crystal, case, method, remark, thermochemical threshold E_th(0 K) [eV]
gas-phase dissociative electron attachment e⁻ + MoO2(NEt2) → MoO2⁻ + NEt2, -, B2GP-PLYP-D3(BJ)//ωB97X-D3(BJ), not checked against measurements, 2.17
the gas-phase dissociative ionization e⁻ + WCl5(AsH3) → WCl4(AsH3)⁺ + Cl + 2 e⁻, -, ωB97M-V//ωB97X-D3(BJ), not checked against measurements, 10.39
gas-phase dissociative electron attachment e⁻ + 4-MeC6H4NH2 → C7H7⁻ (SMILES Cc1cc[c]cc1) + NH2, parent molecule: 4-methylaniline, CCSD(T)//ωB97X-D3(BJ), not checked against measurements, 3.30
gas-phase reaction e + SnHF → SnF + H⁺ + 2e, -, ωB97M-V//ωB97X-D3(BJ), not checked against measurements, 16.00
the gas-phase ion-pair formation e⁻ + SiH(NMe2)2 → Si(NMe2)2⁺ + H⁻ + e⁻, -, r2SCAN-D4//ωB97X-D3(BJ), not checked against measurements, 8.60
gas-phase dissociative ionization e⁻ + SH(OMe) → S(OMe) + H⁺ + 2 e⁻, -, r2SCAN-D4//ωB97X-D3(BJ), not checked against measurements, 16.74
gas-phase dissociative electron attachment e⁻ + acnac → CH3C(O)CHC(CH3)NCH2⁻ + H, parent molecule: the neutral radical of the 4-methylamino-3-penten-2-onato ligand, B2GP-PLYP-D3(BJ)//ωB97X-D3(BJ), not checked against measurements, 1.03
the gas-phase dissociative electron attachment e⁻ + TiCl4 → TiCl3 + Cl⁻, -, PBE0-D3(BJ)//ωB97X-D3(BJ), not checked against measurements, 0.27
gas-phase EI fragmentation pathway RhF₂(OH) + e⁻ → [RhF₂]⁺ + OH + 2e⁻, -, PBE0-D3(BJ)//ωB97X-D3(BJ), not checked against measurements, 12.67
gas-phase dissociative electron attachment e⁻ + P(OEt)2 → P(OEt)⁻ + OEt, -, ωB97M-V//ωB97X-D3(BJ), not checked against measurements; a structure keeps a stray imaginary mode, 2.90
gas-phase reaction e + HONO → N(OH) + O⁺ + 2e, parent molecule: nitrous acid, CCSD(T)//ωB97X-D3(BJ), -, 18.94
the gas-phase dissociative electron attachment e⁻ + CrO2F2 → CrOF2⁻ + O, -, CCSD(T)//ωB97X-D3(BJ), not checked against measurements; a large triples correction, 2.27
the gas-phase dissociative electron attachment e⁻ + Hdmae → dmae⁻ + H, "parent molecule: 2-dimethylaminoethanol, dmae: 2-dimethylaminoethoxyl radical", B2GP-PLYP-D3(BJ)//ωB97X-D3(BJ), not checked against measurements, 2.61
the gas-phase dissociative electron attachment e⁻ + CoF2(NH2) → CoF(NH2)⁻ + F, -, CCSD(T)//ωB97X-D3(BJ), not checked against measurements; spin-contaminated, 2.10
gas-phase dissociative ionization e⁻ + TaCl4(OSiMe3) → TaCl3(OSiMe3)⁺ + Cl + 2 e⁻, -, B2GP-PLYP-D3(BJ)//ωB97X-D3(BJ), not checked against measurements, 10.10
dissociative electron attachment to gas-phase MnOF₂ yielding O⁻ and MnF₂, -, PBE0-D3(BJ)//ωB97X-D3(BJ), not checked against measurements; the double hybrid and the other functionals disagree, 1.17
reaction SnH₂F₂(g) + e⁻ → SnHF₂⁺(g) + H⁻(g) + e⁻, -, r2SCAN-D4//ωB97X-D3(BJ), not checked against measurements, 11.28
gas-phase dissociative ionization e⁻ + ZrCpH3 → ZrH3 + Cp⁺ + 2 e⁻, -, r2SCAN-D4//ωB97X-D3(BJ), not checked against measurements, 12.70
reaction HCHO(g) + e⁻ → HCO⁺(g) + H⁻(g) + e⁻, -, PBE0-D3(BJ)//ωB97X-D3(BJ), not checked against measurements, 11.43
the gas-phase dissociative electron attachment e⁻ + NClBr → NCl⁻ + Br, -, r2SCAN-D4//ωB97X-D3(BJ), not checked against measurements, 0.97
gas-phase ion-pair formation e⁻ + GeMe3(NSi2H6) → GeMe2(NSi2H6)⁺ + CH3⁻ + e⁻, -, PBE0-D3(BJ)//ωB97X-D3(BJ), not checked against measurements, 9.49
the gas-phase ion-pair formation e⁻ + GeCl3(OPh) → GeCl2(OPh)⁺ + Cl⁻ + e⁻, -, B2GP-PLYP-D3(BJ)//ωB97X-D3(BJ), not checked against measurements, 8.26
gas-phase dissociative electron attachment e⁻ + Nb(OMe)2 → Nb(OMe) + OCH3⁻, -, CCSD(T)//ωB97X-D3(BJ), not checked against measurements, 3.85
dissociative electron attachment to gas-phase C₂H yielding C⁻ and CH, parent molecule: ethynyl radical, B2GP-PLYP-D3(BJ)//ωB97X-D3(BJ), not checked against measurements, 6.31
gas-phase dissociative electron attachment e⁻ + NiH(acac) → NiH + acac⁻, acac: acetylacetonato, B2GP-PLYP-D3(BJ)//ωB97X-D3(BJ), not checked against measurements; spin-contaminated, 1.22
the gas-phase ion-pair formation e⁻ + SnCl3(OtBu) → SnCl2(OtBu)⁺ + Cl⁻ + e⁻, -, PBE0-D3(BJ)//ωB97X-D3(BJ), not checked against measurements, 8.00
gas-phase ion-pair formation e⁻ + SnMe2I2 → SnMeI2⁻ + CH3⁺ + e⁻, -, ωB97M-V//ωB97X-D3(BJ), not checked against measurements, 9.30
gas-phase dissociative ionization e⁻ + AlMe2(OH2) → AlMe(OH2) + CH3⁺ + 2 e⁻, -, B2GP-PLYP-D3(BJ)//ωB97X-D3(BJ), not checked against measurements, 11.85
the gas-phase ion-pair formation e⁻ + SiFCl3 → SiCl3⁺ + F⁻ + e⁻, -, ωB97M-V//ωB97X-D3(BJ), not checked against measurements, 11.05
the gas-phase ion-pair formation e⁻ + MoO2HCl → MoO2Cl⁺ + H⁻ + e⁻, -, ωB97M-V//ωB97X-D3(BJ), not checked against measurements, 11.59
gas-phase EI fragmentation pathway PCl₂(NCO) + e⁻ → [PCl₂]⁺ + NCO + 2e⁻, -, r2SCAN-D4//ωB97X-D3(BJ), not checked against measurements, 12.11
gas-phase dissociative ionization e⁻ + ZrF4(NCMe) → ZrF3(NCMe) + F⁺ + 2 e⁻, NCMe: acetonitrile, B2GP-PLYP-D3(BJ)//ωB97X-D3(BJ), not checked against measurements, 24.11